Computed values

When the reaction Ta-O + HBr → Ta-Br + H-O of one molecule with one Ta-O bond in a-Ta2O5 (at one 1.9 Å bond picked for a low transition state and for a low product, with the attacked Ta bonded to 5 O, and the leaving O to 2 Ta at an angle of 147° to the bond, with the molecule beside it, before it reacts) is calculated with r2SCAN+rVV10 (remark: a learned potential made the glass), the partial charge of the attacked tantalum from Bader analysis is 2.92 e, the q_Bader(leaving O) is -1.18 e, the Bader charge of the molecule-derived Br is -0.10 e and the Bader effective charge of the H atom that undergoes transfer is 0.15 e.
We ran r2SCAN+rVV10 on the reaction Ta-N + HCl → Ta-Cl + H-N of one molecule with one Ta-N bond in a-Ta3N5 (site: 2.12 Å Ta–N bond (typical), attacked Ta CN 6 (N), leaving N with 4 Ta neighbours at 88°, 99° and 171° to the bond, empty glass before the molecule comes) (remark: a learned potential made the glass) and found that its partial charge of the attacked tantalum from Bader analysis is 2.62 e and its q_Bader(leaving N) is -1.54 e.